Computed values

Compound; Case; Theory; Remark; Energy relative to the polar orthorhombic Pca2_1 phase [meV per formula unit]
N-doped monoclinic HfO₂ (P21/c) with N on 9.38% of anion sites and charge-compensating vacancies on 4.69% of O sites; Hf₃₂O₅₅N₆ cell at its equilibrium lattice parameters; LDA; not checked against measurements; -43.7
HfO₂:Y,Nb (3.12 and 3.12 cat%, respectively) in the monoclinic P21/c phase; fully relaxed Hf₃₀YNbO₆₄ supercell, one special quasi-random structure; LDA; not checked against measurements; -46.2